First-principles data

fcc Ni(001) surface, 5.2-Å-thick slab
functional: DFT (PBEsol)
average nearest-neighbor distance ⟨d_NN⟩: 2.414 angstrom
slab thickness d between the centres of the outermost atoms: 3.364 angstrom
min. internuclear distance: 2.414 angstrom

ordered Sb2Se1.5Te1.5(010) surface (C2/m), 8.3-Å-thick slab
functional: DFT (PBEsol)
average nearest-neighbor distance ⟨d_NN⟩: 2.679 angstrom
slab thickness d between the centres of the outermost atoms: 8.222 angstrom
min. internuclear distance: 2.562 angstrom

Ta (Im-3m), (111) surface, 4.7 Å film
functional: DFT (PBEsol)
average nearest-neighbor distance ⟨d_NN⟩: 2.589 angstrom
slab thickness d between the centres of the outermost atoms: 3.331 angstrom
min. internuclear distance: 2.532 angstrom

FeCo5(11-20) surface (P-6m2), 6.1-Å-thick slab
functional: DFT (PBEsol)
average nearest-neighbor distance ⟨d_NN⟩: 2.373 angstrom
slab thickness d between the centres of the outermost atoms: 4.948 angstrom
min. internuclear distance: 2.354 angstrom

BeGeAs2(11-20) surface (R3m), 7.7-Å-thick slab
functional: DFT (PBE)
average nearest-neighbor distance ⟨d_NN⟩: 2.291 angstrom
slab thickness d between the centres of the outermost atoms: 6.269 angstrom
min. internuclear distance: 2.191 angstrom

TaNbFe4Al2(11-20) surface (R-3m), 6.3-Å-thick slab
functional: DFT (PBE)
remark: doubtful
average nearest-neighbor distance ⟨d_NN⟩: 2.492 angstrom
slab thickness d between the centres of the outermost atoms: 4.404 angstrom
min. internuclear distance: 2.437 angstrom

Cu3Au-type Au3Li(111) surface, 4.6-Å-thick slab
functional: DFT (PBEsol)
average nearest-neighbor distance ⟨d_NN⟩: 2.792 angstrom
slab thickness d between the centres of the outermost atoms: 2.363 angstrom
min. internuclear distance: 2.785 angstrom

rock-salt TiC (Fm-3m), (001) surface, 8.6 Å film
functional: DFT (PBEsol)
average nearest-neighbor distance ⟨d_NN⟩: 2.105 angstrom
slab thickness d between the centres of the outermost atoms: 6.521 angstrom
min. internuclear distance: 2.069 angstrom

Mn3Pt (P63/mmc), (0001) surface, 6.0 Å film
functional: DFT (PBEsol)
remark: doubtful
average nearest-neighbor distance ⟨d_NN⟩: 2.349 angstrom
slab thickness d between the centres of the outermost atoms: 3.942 angstrom
min. internuclear distance: 2.244 angstrom

CdPb3O4 (P4mm), 2D slab, number of layers: 1
functional: PBE+D3(BJ)
average nearest-neighbor distance ⟨d_NN⟩: 2.307 angstrom
separation of the outermost nuclei along the surface normal: 6.500 angstrom
cell parameter a: 4.143 angstrom

MoN(11-20) surface (P6_3/mmc), 4.2-Å-thick slab
functional: DFT (PBEsol)
average nearest-neighbor distance ⟨d_NN⟩: 2.057 angstrom
slab thickness d between the centres of the outermost atoms: 2.703 angstrom
min. internuclear distance: 2.031 angstrom

NiAgCu2 (I-4m2), (100) surface, 5.5 Å film
functional: DFT (r2SCAN)
average nearest-neighbor distance ⟨d_NN⟩: 2.545 angstrom
slab thickness d between the centres of the outermost atoms: 3.987 angstrom
min. internuclear distance: 2.513 angstrom

ordered Ta0.5Nb0.5Te4(100) surface (P422), 6.5-Å-thick slab
functional: DFT (PBEsol)
average nearest-neighbor distance ⟨d_NN⟩: 2.853 angstrom
slab thickness d between the centres of the outermost atoms: 4.301 angstrom
min. internuclear distance: 2.823 angstrom

BP (P6_3/mmc), 2D slab, 3L
functional: rev-vdW-DF2
average nearest-neighbor distance ⟨d_NN⟩: 1.855 angstrom
separation of the outermost nuclei along the surface normal: 7.166 angstrom
mean layer spacing: 3.583 angstrom

PtNiZn2(110) surface (Pmmm), 6.4-Å-thick slab
functional: DFT (PBEsol)
average nearest-neighbor distance ⟨d_NN⟩: 2.504 angstrom
slab thickness d between the centres of the outermost atoms: 4.442 angstrom
min. internuclear distance: 2.414 angstrom

C40 TaSi2(0001) surface, 10.9-Å-thick slab
functional: DFT (PBEsol)
average nearest-neighbor distance ⟨d_NN⟩: 2.575 angstrom
slab thickness d between the centres of the outermost atoms: 8.921 angstrom
min. internuclear distance: 2.522 angstrom

As2Te3 (C2/m), 2D slab, 2L
functional: PBE+D3(BJ)
average nearest-neighbor distance ⟨d_NN⟩: 2.741 angstrom
separation of the outermost nuclei along the surface normal: 13.27 angstrom
mean layer spacing: 7.050 angstrom

rhombohedral In2O3(0001) surface, 7.3-Å-thick slab
functional: DFT (r2SCAN)
average nearest-neighbor distance ⟨d_NN⟩: 2.067 angstrom
slab thickness d between the centres of the outermost atoms: 4.948 angstrom
min. internuclear distance: 1.990 angstrom

body-centered tetragonal ZnO(100) surface, 8.3-Å-thick slab
functional: DFT-LDA
average nearest-neighbor distance ⟨d_NN⟩: 1.868 angstrom
slab thickness d between the centres of the outermost atoms: 6.029 angstrom
min. internuclear distance: 1.827 angstrom

SnZnSeTe(11-20) surface (R3m), 8.1-Å-thick slab
functional: DFT (PBEsol)
average nearest-neighbor distance ⟨d_NN⟩: 2.553 angstrom
slab thickness d between the centres of the outermost atoms: 7.217 angstrom
min. internuclear distance: 2.389 angstrom

SnPtSe4 (C2/m), 2D slab, number of layers: 1
functional: rev-vdW-DF2
average nearest-neighbor distance ⟨d_NN⟩: 2.566 angstrom
separation of the outermost nuclei along the surface normal: 3.041 angstrom
cell parameter a: 3.783 angstrom
b lattice parameter: 6.540 angstrom

CdI2-type MgI2, 2D slab, 2L
functional: PBE+D3(BJ)
average nearest-neighbor distance ⟨d_NN⟩: 2.915 angstrom
separation of the outermost nuclei along the surface normal: 10.21 angstrom
mean layer spacing: 6.853 angstrom

Pd3In (Pm-3m), (111) surface, 4.5 Å film
functional: DFT-LDA
average nearest-neighbor distance ⟨d_NN⟩: 2.720 angstrom
slab thickness d between the centres of the outermost atoms: 2.422 angstrom
min. internuclear distance: 2.698 angstrom

CoPtSi4 (P4/mmm), (101) surface, 12.8 Å film
functional: DFT (PBEsol)
average nearest-neighbor distance ⟨d_NN⟩: 2.330 angstrom
slab thickness d between the centres of the outermost atoms: 11.10 angstrom
min. internuclear distance: 2.269 angstrom